According to DFT-PBEsol, HfS4Sn (space group P-3m1, no. 164) has a hole mass (harmonic mean over directions) of 0.685 m_e. At the DFT-PBE level, thallium bismuth selenide (TlBiSe2) (space group R-3m, no. 166) (remark: doubtful: the gap is so narrow that the bands may be inverted) shows a hole mass (harmonic mean over directions) of 0.130 m_e. According to optB88-vdW, AlGa2N4Y (space group R3m, no. 160) (lattice fixed to that of YScGa2N4) has a hole mass (harmonic mean over directions) of 0.522 m_e. According to DFT-PBEsol, Sr2PbTiO6 (space group I4/m) (remark: doubtful) has a hole mass (harmonic mean over directions) of 2.339 m_e.